Simulation summary

According to DFT (PBEsol), the (10-10) surface of Zr3RhPd2Al3 [P-62m] (12.4 Å film) has an electron work function of 3.83 eV.